Calculated properties

compound  space group  case  functional  remark  result
Hf<sub>2</sub>AlN MAX phase  -  neutral H interstitial, 32-atom supercell, referenced to the pure elements  r2SCAN+SOC  doubtful: it includes the strain energy of another functional's geometry  formation energy -0.06 eV
double perovskite MgLa<sub>2</sub>GeO<sub>6</sub>  -  substitutional Al impurity at the Ge site, site fraction 1/4  BLYP  -  calculated largest energy gap near the Fermi level 4.332 eV; calculated ε(lowest unoccupied) − ε(highest occupied) 0.000 eV
HfZrCoAs  -  (100) film, thickness ≈ 10 Å, indices referred to the ordered cell, Sb substituted for the outermost As  HSE06  -  work function 4.14 eV
Y<sub>2</sub>Pd<sub>3</sub>ZnSi<sub>4</sub>  P-4m2, No. 115  -  PBEsol  -  density of states N(E) averaged over approximately E<sub>F</sub> ± 0.4 eV 0.332 states/eV per atom
La<sub>2</sub>Cu<sub>2</sub>P<sub>3</sub>  P-1, No. 2  neutral La vacancy (10-fold site), 28-atom supercell, referenced to the pure elements  HSE06  doubtful: it includes the strain energy of another functional's geometry  formation energy 6.07 eV
Y<sub>2</sub>Sc<sub>2</sub>GeBiTe<sub>2</sub>  P2/m, No. 10  -  PBEsol  -  formation energy from the elements -1.09 eV/atom
Ba<sub>2</sub>SrAg  Pnma, No. 62  (0 1 0) face, 11.1 Å thick  HSE06  doubtful: it includes the strain energy of another functional's geometry  surface energy per unit area 0.35 J m⁻²
LaScGa<sub>2</sub>  Fm-3m, No. 225  neutral Ga vacancy, periodic cell with 32 atoms  r2SCAN+D3(BJ)+SOC  -  density of states N(E) averaged over approximately E<sub>F</sub> ± 0.4 eV 0.591 states/eV per atom
CuHgF<sub>5</sub>  C2/m, No. 12  substitutional Ag impurity at the Hg site, site fraction 1/4  r2SCAN  -  calculated largest energy gap near the Fermi level 0.622 eV; calculated ε(lowest unoccupied) − ε(highest occupied) 0.622 eV
K2MgCoH6  P-3m1  (11-20) surface, 11.5 Å film  r2SCAN  -  work function 2.58 eV
Pb<sub>4</sub>SnS<sub>3</sub>Se<sub>2</sub>  Imm2, No. 44  -  HSE06  -  formation energy from the elements -0.53 eV/atom
SrZn2Sn2  P21/m  (100) surface, 4.7 Å film  HSE06  doubtful: it includes the strain energy of another functional's geometry  surface energy per unit area 0.62 J m⁻²
ordered In<sub>0.5</sub>Ga<sub>1.5</sub>NAs  Pm, No. 6  substitutional Se impurity at the As site (next to 3 Ga and 1 In), site fraction 1/8  SevenNet-l3i5 (machine-learned potential)  -  substitution energy E<sub>sub</sub> -0.53 eV
ordered Ba<sub>0.5</sub>Sr<sub>0.25</sub>Ca<sub>0.25</sub>Se<sub>0.75</sub>S<sub>0.25</sub>  Pm, No. 6  -  PBEsol  doubtful  electron band mass 0.40 m0
SrZn  Pnma, No. 62  (0 0 1) face, 15.5 Å thick  WC  doubtful: it includes the strain energy of another functional's geometry  surface energy per unit area 0.56 J m⁻²
KAl<sub>2</sub>NbO<sub>6</sub>  C2/c, No. 15  (0 0 1) face, 5.7 Å thick  HSE06  -  EA 1.60 eV